DFT results

wurtzite-stannite copper cadmium germanium sulfide by HSE06 -> total magnetic moment per atom 0.00 μB per atom
In12Ga4Ir2O15 (Pnn2) by HSE06 -> computed band gap Eg 2.39 eV
NaB6 (Pm-3m, No. 221), (100) slab by PBEsol -> work function φ 2.79 eV
Hf3Ge (P42/n, No. 86), (120) slab by r²SCAN+rVV10 -> γ_surf 2.16 J/m²